DFT results

HSE06@PBE gives a free-standing 2D crystal of CdI2-type hafnium disulphide (2-layer stack) a calculated band gap of 2.05 eV. In the lab, bulk HfS2 (P-3m1) shows a band gap of 1.9 eV.
GGA-PBE gives the (010) face of columbite-type stannic oxide (11.7 Å thick film) an electron affinity of 6.27 eV. Experiment gives SnO2 (P42/mnm) an electron affinity of 4.8 eV.
LDA gives HfSe4Sn in No. 10 (remark: doubtful: it includes the strain energy of another functional's geometry) a formation energy of -0.82 eV per atom.
GGA-PBEsol gives GaIn3N7Sc3 in No. 8 a length of lattice vector a of 5.542 Å, a length of lattice vector b of 3.200 Å and a c-axis lattice parameter of 18.30 Å.
SevenNet-l3i5 (machine-learned potential) gives magnesium hafnate in No. 161 a formation energy of -3.19 eV per atom.
GGA-PBE predicts that an In dopant on a Cd site in CdNaP in No. 186 (substituted fraction x = 1/8) (remark: doubtful: it includes the strain energy of another functional's geometry) has a substitution energy E_sub of 0.38 eV.
r²SCAN gives AgAlSeS in I212121 a calculated band gap of 2.10 eV.
PBE+D3(BJ) gives a free-standing 2D crystal of ordered GaSe0.5S0.5 in No. 160 (2-layer stack) an energy of cleavage of 0.30 J/m2.
PBE+D3(BJ) predicts that a sheet of TiSnS4 in C2/m (3 layers) has an energy of cleavage of 0.42 J/m2.
GGA-PBE predicts that Na5SrCaP3 in I-4m2 has a length of lattice vector a of 4.957 Å, a c-axis lattice parameter of 21.15 Å, a density ρ of 2.144 g/cm^3, a mean nearest-neighbour (NN) spacing of 3.030 Å and a minimum nearest-neighbour distance of 2.971 Å.
LDA predicts that a Ta dopant on a Ti site in HfSi8Ti2Zr in No. 8 (substituted fraction x = 1/4) (remark: doubtful: it includes the strain energy of another functional's geometry) has a substitution energy E_sub of 0.87 eV.
EAM (force field) gives the (001) face of Al2Cu2Pt in No. 12 (4.5 Å thick film) an E_surf of 1.73 J/m2.